Calculated properties

Bi8Zr3Ti5O28 in P1 by r2SCAN, on the structure from HSE06, of the electrons alone, at long wavelengths → refractive index in r2SCAN 2.378, birefringence in r2SCAN 0.058